## Li2SiS3 (Cmc21)
r²SCAN results
E$_f$: -1.21 eV per atom

## Sc$_3$CuSi$_2$ (Pnma)
r²SCAN results
E$_f$: -0.70 eV per atom

## zinc-blende InN
r²SCAN results
E$_f$: -0.09 eV per atom
expt.: InN (P63mc): formation enthalpy -0.104 eV/atom (298 K)

## AlSiP (P3m1)
r²SCAN results
E$_f$: -0.44 eV per atom

## Be$_2$Si$_2$AsP$_3$ (C2)
r²SCAN results
E$_f$: -0.41 eV per atom

## BiGeTe$_3$ (P$\bar{3}$1m)
optB86b-vdW results
E$_f$: -0.14 eV per atom

## Ti2NbAl5 (I4/mmm)
r²SCAN results
E$_f$: -0.43 eV per atom

## Ba3O (Cmme)
r²SCAN results
E$_f$: -1.38 eV per atom

## Er$_2$OsAl$_3$ (P6$_3$/mmc)
r²SCAN results
E$_f$: -0.68 eV per atom

## wurtzite-derived Mg2SbN3 (Cmc21)
r²SCAN results
E$_f$: -0.53 eV per atom

## SrCa$_2$O$_3$ (P$\bar{3}$m1)
r²SCAN results
E$_f$: -3.11 eV per atom

## Sc$_6$Fe$_2$Pb (Immm)
PBEsol results
E$_f$: -0.27 eV per atom

## MgHgSn$_2$P$_4$ (I$\bar{4}$)
r²SCAN results
E$_f$: -0.21 eV per atom

## FeB-type TiSi (Pnma)
r²SCAN results
E$_f$: -0.80 eV per atom
expt.: formation enthalpy -39.2 kcal/mol (orthorhombic)

## KY(CO$_3$)$_2$ (C2/c)
r²SCAN results
E$_f$: -2.32 eV per atom

## Sr2Cr3As2O2 (I4/mmm)
r²SCAN results
E$_f$: -1.56 eV per atom